According to PET-MAD-S 1.6 (machine-learned potential), tetragonal Zn<sub>5</sub>CuAg<sub>4</sub> [No. 123] has an enthalpy of formation of -0.05 eV per atom.
At the r2SCAN+SOC level, the (11-20) face of trigonal TaWMo2P4 [P3m1, trigonal] (8.1 Å thick film) shows an E<sub>vac</sub> − E<sub>F</sub> of 4.48 eV.
According to PBEsol, orthorhombic PtNiFe [No. 63] has a mean atomic volume of 12.5 A^3/atom.
According to PBEsol, a (100)-oriented surface of tetragonal Ni<sub>4</sub>Pd<sub>4</sub>Pt [No. 139] (8.0 Å thick film) has a surface energy per unit area of 2.13 J m-2.
According to mBEEF, a neutral Al vacancy defect (next to 2 Ag, 8 Al and 2 Cu) in tetragonal Al<sub>9</sub>CuAgTi [No. 99] (24-atom host supercell, chemical potentials taken from the elemental phases) (remark: doubtful: it includes the strain energy of another functional's geometry) has an E<sub>f</sub> of 0.44 eV.
At the r2SCAN level, a (001)-cut slab of AlPd<sub>8</sub> (thickness ≈ 8 Å, Ga substituted for the outermost Al) shows a computed energy gap of 0.00 eV.
According to r2SCAN, the (110) surface of Ca3SnSe4 [P4/mmm] (8.8 Å film) has an electron affinity of 2.99 eV.
According to DD-PBE0, a neutral Sc vacancy defect (site 3 of 3) in rhombohedral scandium(III) sulfide [No. 148] (30-site supercell) (remark: doubtful: a hybrid seldom loses a moment, so this one has probably kept a false state from its start) has a computed width of the largest electronic gap close to E<sub>F</sub> of 1.727 eV, a computed energy gap between occupied and unoccupied states of 0.000 eV, a net spin magnetic moment per cell of 0.000 μB and a maximum spin magnetic moment on a single atom of 0.000 μB. When undoped Sc2S3 (Fddd) is measured, the band gap is 2.78 eV.
According to MACE-MPA-0 (machine-learned potential), tetragonal W<sub>2</sub>VGe<sub>3</sub>Si<sub>3</sub> [No. 107] has a K<sub>0</sub> of 188 GPa.
According to PBEsol, Pb incorporated on the Sn sublattice in hexagonal Sn<sub>2</sub>Zn<sub>3</sub>CuPt [No. 194] (site fraction 1/12) has a density of states N(E) averaged over approximately E<sub>F</sub> ± 0.4 eV of 0.271 states/eV per atom.
At the HSE12 level, orthorhombic Au<sub>2</sub>TaNbZr [No. 63] shows a density of states N(E) averaged over approximately E<sub>F</sub> ± 0.4 eV of 0.497 states/eV per atom and a formation energy referenced to the I4/mmm phases of Nb<sub>2</sub>TaAu<sub>2</sub> and Zr<sub>2</sub>TaAu<sub>2</sub> of -9.974 meV/atom.
At the HSE12s level, a neutral Ge-on-Sn antisite (next to 1 Ge, 2 Si and 1 Sn) in Sn5SiGe6 [P1] (24-atom cell) shows a density of states N(E) averaged over approximately E<sub>F</sub> ± 0.4 eV of 0.053 states/eV per atom.
At the optB88-vdW level, Ge incorporated on the As sublattice in hexagonal AuTi<sub>4</sub>AsN<sub>2</sub> [No. 187] (site fraction 1/4) (remark: doubtful: it includes the strain energy of another functional's geometry) shows a ΔE<sub>sub</sub> of 0.60 eV.
At the HSE06 level, a (100)-oriented surface of orthorhombic lanthanum yttrium oxide (9.1 Å thick film) shows a computed energy gap of 4.29 eV.
According to r2SCAN+rVV10+SOC, YGeBi [Cmcm] (remark: doubtful: it includes the strain energy of another functional's geometry) has an enthalpy of formation of -0.68 eV per atom.
According to HSE06, the (100) surface of Ca5LaN4 [C2/m] (15.2 Å film) has a computed energy gap of 0.00 eV.
At the HSE06 level, Zn incorporated on the In sublattice in monoclinic Ga<sub>3</sub>InN<sub>2</sub>Sb<sub>2</sub> [No. 5] (site fraction 1/4) shows a density of states N(E) averaged over approximately E<sub>F</sub> ± 0.4 eV of 0.124 states/eV per atom.
At the r2SCAN level, a neutral Ni vacancy defect (site 2 of 5) in orthorhombic Ni<sub>5</sub>Co<sub>3</sub> [No. 25] (32-site supercell) shows an average outward displacement of the defect's nearest neighbors of -0.023 Å and a max. displacement of host atoms of 0.038 Å.
According to PET-OMat-S (machine-learned potential), monoclinic Sc<sub>6</sub>Te<sub>3</sub>SeS<sub>2</sub> [No. 12] has a G<sub>VRH</sub> of 39.73 GPa, a Hill-averaged Young's modulus of 101.2 GPa, a ν<sub>VRH</sub> of 0.274, a polycrystalline P-wave velocity of 5.043 km/s, an isotropic aggregate V<sub>S</sub> of 2.816 km/s and a Debye temperature Θ<sub>D</sub> from the average sound velocity of 333.2 K.
According to PET-OMat-S (machine-learned potential), Ru2CoNiAl4 [Cmmm] has a formation energy referenced to the P4/mmm phases of RuCoAl<sub>2</sub> and RuNiAl<sub>2</sub> of -8.933 meV/atom.
At the r2SCAN level, a (11-20)-oriented surface of rhombohedral Cu<sub>3</sub>Ca [No. 166] (8.2 Å thick film) shows a mean distance to the closest neighbouring atom of 2.501 Å, a z<sub>max</sub> − z<sub>min</sub> of the slab's atomic positions of 6.096 Å and a closest atom–atom distance of 2.378 Å.
At the PBEsol level, ScInAl2N4 [C2/m] shows a K<sub>0</sub> of 223 GPa.
According to PBEsol, the (010) surface of BeHgS2 [Pmn21] (7.6 Å film) has an electron affinity of 4.03 eV.
At the r2SCAN level, hexagonal W<sub>6</sub>P<sub>5</sub>N [No. 189] shows a crystallographic density D<sub>x</sub> of 12.75 g/cc, a mean distance to the closest neighbouring atom of 2.379 Å, an a-axis lattice constant of 5.515 Å, a c lattice constant of 6.290 Å, a mean interatomic distance between nitrogen and its 6 nearest neighbouring atoms of 2.338 Å and a mean interatomic distance between phosphorus and its 6 nearest neighbouring atoms of 2.437 Å.
At the HISS+SOC level, the (10-10) surface of Y3PtAl3Ge2 [P-62m] (12.0 Å film) shows a density of states N(E) averaged over approximately E<sub>F</sub> ± 0.2 eV of 0.147 states/eV per atom.
According to r2SCAN, trigonal AlCu<sub>4</sub>Co<sub>3</sub> [No. 156] has a density of states N(E) averaged over approximately E<sub>F</sub> ± 0.4 eV of 0.496 states/eV per atom, a spin polarization near the Fermi level of -46.01 % and a maximum spin magnetic moment on a single atom of 2.004 μB.
At the PBEsol level, a (100)-oriented surface of tetragonal Ag<sub>2</sub>KSbSe<sub>4</sub> [No. 121] (14.0 Å thick film) shows an electron affinity of 4.24 eV.
According to r2SCAN+rVV10, an isolated sheet of tetragonal CuFeO [No. 129] (1 layer thick) (remark: not the ground state) has an E<sub>vac</sub> − E<sub>F</sub> of 4.26 eV.
According to LDA, neutral antisite Ga on the S sublattice (site 3 of 3) in monoclinic Ga<sub>2</sub>TeS [No. 8] (36-site supercell) has a computed energy gap between occupied and unoccupied states of 0.000 eV.
According to vdW-DF3-opt1, W incorporated on the Ta sublattice in tetragonal Pt<sub>2</sub>RuTa [No. 123] (site fraction 1/8) has a density of states N(E) averaged over approximately E<sub>F</sub> ± 0.4 eV of 0.546 states/eV per atom.
At the PBEsol level, triclinic Al<sub>11</sub>Re<sub>4</sub> [No. 2] shows a density of states N(E) averaged over approximately E<sub>F</sub> ± 0.4 eV of 0.223 states/eV per atom.
According to r2SCAN, a neutral Mg vacancy defect (next to 2 Al and 10 Mg) in trigonal SnAlMg<sub>14</sub> [No. 149] (48-atom host supercell, chemical potentials taken from the elemental phases) has an E<sub>f</sub> of 0.77 eV.